Computed values

When a polar tetragonal (P4mm) PbZr0.5Ti0.5O3(001) slab between the (001) faces of two short-circuited vanadium electrodes (16 cation planes thick, ending in (Zr,Ti)O2 below and PbO above, ordered alloy, bcc V strained to fit the film, single domain, polarized toward the top interface) is calculated with r2SCAN+rVV10 (remark: not checked against measurements; the electrode is strained by up to 5.3%), the out-of-plane strain in the film's middle (relative to the bulk at the same in-plane lattice) is 0.6 %. We ran r2SCAN+rVV10 on a shorted MIM capacitor with a wurtzite ZnO(0001) dielectric and Cu(111) electrodes (8 cation planes thick, fcc Cu strained to fit the film, abrupt single-domain model) (remark: not checked against measurements) and found that its out-of-plane strain in the film's middle (relative to the bulk at the same in-plane lattice) is 0.2 % and its mean out-of-plane polar cation-anion offset in the bulk is 0.63 Å. We ran r2SCAN+rVV10 on a shorted capacitor of tetragonal (P4mm) BaTiO3 (001) between Cr(001) electrodes (16 cation planes thick, ending in TiO2 below and BaO above, bcc Cr strained to fit the film, abrupt single-domain model, polarized away from the top interface, reached by spontaneous reversal from the opposite polarity) (remark: not checked against measurements) and found that its out-of-plane strain in the film's middle (relative to the bulk at the same in-plane lattice) is 0.1 % and its mean out-of-plane polar cation-anion offset in the bulk is 0.14 Å.